DFT results

compound & symmetry & functional & result & observed \\
\hline
Sc$_{7}$Y$_{3}$ & C2/m & DFT-r2SCAN & fractional change in magnetic moment per fractional change in volume 0.62; bulk modulus 47.6 GPa & - \\
AgBeAsO4 & I-4 & DFT-r2SCAN & V$_{zz}$(As) 0.42 ×10²¹ V/m²; EFG asymmetry parameter η at the As site 0.00; As NQCC (absolute value) 3.13 MHz; highest zero-field quadrupole resonance frequency of the As nuclei 1.57 MHz; V$_{zz}$(O) 12.9 ×10²¹ V/m²; EFG asymmetry parameter η at the O site 0.24 & - \\
Ga$_{8}$NiSc$_{2}$ & P4/mmm & DFT-r2SCAN & V$_{zz}$(Sc) -0.28 ×10²¹ V/m²; EFG asymmetry parameter η at the Sc site 0.00; Sc NQCC (absolute value) 1.49 MHz; highest zero-field quadrupole resonance frequency of the Sc nuclei 0.320 MHz & - \\
InCu$_{2}$Y$_{2}$ & P4/mbm & DFT-r2SCAN & reflectivity for light of wavelength 450 nm 46 %; reflectivity for light of wavelength 550 nm 43 %; reflectivity for light of wavelength 633 nm 54 %; reflectivity for light of wavelength 650 nm 55 % & - \\
Ba$_{2}$B$_{2}$O$_{5}$ (barium pyroborate) & P2$_{1}$/c & DFT-r2SCAN & modulus of elasticity in shear 21.4 GPa; Young's modulus 57.9 GPa; Poisson's ratio 0.35; density 4.38 g/cm³; bulk modulus 61.0 GPa; A^U 1.3 & - \\
CsSbS$_{2}$O$_{8}$ & P2$_{1}$2$_{1}$2$_{1}$ & DFT-r2SCAN & S 3p orbital occupancy per atom 1.2; occupied S 3p band center relative to the valence band maximum -6.17 eV; O 2p orbital occupancy per atom 4.9; occupied O 2p band center relative to the valence band maximum -3.04 eV & - \\
Ga$_{3}$InPd$_{4}$Y$_{2}$ & P$\bar{4}$m2 & DFT-r2SCAN & interband ε$_{2}$ at 0.5 eV 90; interband ε$_{2}$ at 0.75 eV 47; interband ε$_{2}$ at 1 eV 31; interband ε$_{2}$ at 1.25 eV 28; interband ε$_{2}$ at 1.5 eV 16; interband ε$_{2}$ at 2 eV 9.1 & - \\
AcNpO5 & Immm & DFT-r2SCAN & average net Bader charge per Ac atom 2.40 e; average net Bader charge per Np atom 2.97 e; average net Bader charge per O atom -1.07 e & - \\
YRhSb2 & P4/nmm & DFT-r2SCAN & Y 4d orbital occupancy per atom 2.2; centre of gravity of the occupied Y 4d states with respect to the Fermi energy -2.91 eV; Rh 4d orbital occupancy per atom 8.5; centre of gravity of the occupied Rh 4d states with respect to the Fermi energy -2.92 eV; Sb 5s orbital occupancy per atom 1.6; centre of gravity of the occupied Sb 5s states with respect to the Fermi energy -9.87 eV & - \\
CuMg$_{2}$Ge$_{2}$ & C2/m & DFT-r2SCAN & V$_{zz}$(Cu) 2.16 ×10²¹ V/m²; EFG asymmetry parameter η at the Cu site 0.68; Cu NQCC (absolute value) 11.5 MHz; highest zero-field quadrupole resonance frequency of the Cu nuclei 6.17 MHz & - \\
tetragonal aluminum bismuth phosphide Al$_2$BiP & I$\bar{4}$2d & r2SCAN+rVV10 & nearest-neighbour Al–P distance 2.39 Å; nearest-neighbour Al–Bi distance 2.71 Å & - \\
Pt$_{2}$WGe$_{3}$ & Pmc2$_{1}$ & DFT-r2SCAN & Re ε$_{r}$ at 633 nm wavelength 12; imaginary dielectric function ε$_{2}$(633 nm) 21 & - \\
AuPd$_{2}$Sc$_{2}$ & C2/c & DFT-r2SCAN & hyperbolic bandwidth 0.00 eV; mean imaginary dielectric constant ε₂ due to interband transitions at wavelengths of 800 to 2500 nm 35 & - \\
Cs$_{2}$TiB$_{2}$O$_{6}$ & R$\bar{3}$m & DFT-r2SCAN & m$_{e}$* 1.90 m_e & - \\
InHf$_{4}$Sc & Cmmm & DFT-r2SCAN & shortest Hf–Hf distance 3.04 Å; nearest-neighbour Sc–In distance 3.09 Å & - \\
Ag$_{2}$RaGeSe$_{4}$ & I222 & r2SCAN+rVV10 & average volume per atom 27.3 A^3/atom & - \\
C$_{22}$H$_{24}$CdCl$_{2}$N$_{8}$O$_{2}$S$_{2}$ & P$\bar{1}$ & r2SCAN+rVV10 & Cd 4d orbital occupancy per atom 10; occupied Cd 4d band center relative to the valence band maximum -6.46 eV; C 2p orbital occupancy per atom 2.8; occupied C 2p band center relative to the valence band maximum -4.84 eV; O 2p orbital occupancy per atom 4.8; occupied O 2p band center relative to the valence band maximum -4.35 eV & - \\
M'-ytterbium tantalate & - & DFT-r2SCAN & m$_{e}$* at 8° from a 24 m_e; m$_{e}$* at 8° from the ab-plane normal 44 m_e & - \\
Au$_{2}$Ca$_{2}$SbP & P3m1 & DFT-r2SCAN & nearest-neighbour Au–P distance 2.59 Å; nearest-neighbour Au–Sb distance 2.61 Å; nearest-neighbour Ca–Au distance 3.17 Å; nearest-neighbour Ca–P distance 3.18 Å & - \\
VFrS$_{3}$ & P$\bar{1}$ & r2SCAN+rVV10 & m$_{e}$* 6.00 m_e & - \\
Cu$_{4}$Pt$_{3}$Ni$_{2}$ & C2/m & DFT-r2SCAN & Ni-projected spin moment magnitude from a calculation with spin-orbit coupling 0.83 Bohr magnetons; Pt-projected spin moment magnitude from a calculation with spin-orbit coupling 0.13 Bohr magnetons; total spin magnetic moment with spin-orbit coupling 1.91 μB per formula unit & - \\
YBiSiO5 & Pbca & DFT-r2SCAN & nearest-neighbour Si–O distance 1.62 Å; nearest-neighbour Bi–O distance 2.15 Å; nearest-neighbour Y–O distance 2.29 Å & - \\
CuPd$_{8}$P$_{2}$ & C2/m & DFT-r2SCAN & volume-specific absorption cross-section σ$_{abs}$/V of a small sphere in H₂O (400–700 nm) 19 μm²/μm³; volume-specific absorption cross-section σ$_{abs}$/V of a small sphere in H₂O (700–1350 nm) 5.3 μm²/μm³ & - \\
WRu4Al3 & I4/mmm & DFT-r2SCAN & nearest-neighbour Ru–Al distance 2.59 Å; nearest-neighbour W–Ru distance 2.61 Å & - \\
Rh$_{4}$TiHfMg$_{2}$ & P4/mmm & DFT-r2SCAN & interband ε$_{2}$ at 0.5 eV 90; interband ε$_{2}$ at 0.75 eV 72; interband ε$_{2}$ at 1 eV 55; interband ε$_{2}$ at 1.25 eV 35; interband ε$_{2}$ at 1.5 eV 25; interband ε$_{2}$ at 2 eV 10 & - \\
SnUTe & P4/nmm & r2SCAN+rVV10 & density 9.47 g/cm³ & density 9.7 g/cm³ (tetragonal, calculated from X-ray cell) \\
IrCuBa$_{2}$O$_{6}$ & I4/mmm & r2SCAN+U & Cu-projected spin moment magnitude from a calculation with spin-orbit coupling 0.71 Bohr magnetons; Ir-projected spin moment magnitude from a calculation with spin-orbit coupling 1.03 Bohr magnetons; O-projected spin moment magnitude from a calculation with spin-orbit coupling 0.18 Bohr magnetons & - \\
Zn$_{9}$Pd$_{2}$Sc & R$\bar{3}$m & DFT-r2SCAN & average Bader volume of Sc 12.3 Å³; average Bader volume of Pd 19.1 Å³; average Bader volume of Zn 13.9 Å³ & - \\
MoP$_{2}$ (molybdenum diphosphide) & C2/m & DFT-r2SCAN & unscreened intraband plasma energy 2.67 eV; lowest unscreened intraband plasma energy over electric-field directions 1.88 eV; first (lowest) plasmon energy 22.52 eV; α$_{s}$ (opaque sample) 54 %; luminous transmittance of a 10 nm thick film 24 %; hyperbolic bandwidth 0.00 eV & - \\
ZrIrSb & F-43m & r2SCAN shifted to the HSE06 gap & static refractive index n(0) 3.70; high-frequency dielectric constant ε$_{∞}$ 13.7; real part of the complex refractive index at 589 nm 4.28; energy at which direct absorption first reaches 1 per micrometre 2.47 eV; computed energy difference ΔE (absorption onset minus band gap) 0.39 eV; energy at which direct absorption first reaches 10 per micrometre 2.91 eV & - \\
Zn$_{3}$Rh$_{4}$Ni & Pmmm & DFT-r2SCAN & resistivity–mean free path product along the worst axis 33.0 ×10⁻¹⁶ Ω m² & - \\
GaMg$_{6}$Ge$_{2}$ & Immm & DFT-r2SCAN & unscreened intraband plasma energy 3.30 eV; lowest unscreened intraband plasma energy over electric-field directions 3.10 eV; first (lowest) plasmon energy 1.33 eV; width of the transparent region above the plasmon frequency 0.00 eV; α$_{s}$ (opaque sample) 56 %; luminous transmittance of a 10 nm thick film 33 % & - \\